Calculated properties

Crystal	Symmetry	Case	Theory	Remark	Total energy with respect to the P3m1 structure [meV atom⁻¹]
4H-carborundum	P63mc	input structure: variant 2 in space group P63mc	r2SCAN meta-GGA	doubtful: it includes the strain energy of another functional's geometry	-0.05